Calculated properties

Within DFT-HSE06, nickel at the silicon position (Ni_Si) in 4H-silicon carbide (4H polytype, charge 0, spin 1, on the hexagonal site of Si, about Cs symmetry, nucleus: Ni with 4 C at 1.95 to 1.97 Å, part of the defect and with the most spin) (remark: transition-metal guests' couplings missed their lab check; the orbital term is left out, and may be large) is found to have a dipolar hyperfine parameter T for ⁶¹Ni (A∥ = A_iso + 2T) of -18.0 MHz.